Computed values

DFT-r2SCAN run on tetragonal MoSi2 (No. 139), S diffusing interstitially (remark: not checked against measurements) finished: diffusion barrier in the (001) plane without zero-point correction = 1.07 eV, migration energy E_m within the (001) plane including zero-point energy = 1.06 eV
DFT-r2SCAN run on hexagonal AlV2C (No. 194), B diffusing interstitially (remark: not checked against measurements) finished: diffusion barrier in the (001) plane without zero-point correction = 0.79 eV, migration energy E_m within the (001) plane including zero-point energy = 0.78 eV
RPBE on rescaled r2SCAN geometries run on hexagonal NbN (No. 187), C diffusing interstitially, in its equilibrium configuration C kicks out a host N atom and occupies its site (remark: not checked against measurements) finished: diffusion barrier in the (001) plane without zero-point correction = 2.09 eV, ZPE-corrected (001) in-plane migration barrier (ZPE from r2SCAN) = 2.03 eV